mBJ gives C5FeO5 [C2/c] (at 6 GPa) a m_e* of 3.21 m0. rev-vdW-DF2 gives HfSn2PtS8 [P2/m, monoclinic] (remark: doubtful) a m_e* of 0.61 m0.